With r²SCAN, we obtain for polar orthorhombic (Pca21) Hf0.5Zr0.5O2 with Y on 9.38% of the cation sites and V on 9.38% of the cation sites (stress-free, one quasi-random Hf13Zr13Y3V3O64 cell, single domain, axis 1 the long one and 3 along the polarization as counted from fluorite) (remark: not checked against measurements; the polar phase is strongly distorted) a piezoelectric stress coefficient e31 of -2.71 C/m2, a piezoelectric stress coefficient e32 of -2.21 C/m2, a piezoelectric stress coefficient e15 of -0.71 C/m2 and a piezoelectric stress coefficient e24 of 0.70 C/m2.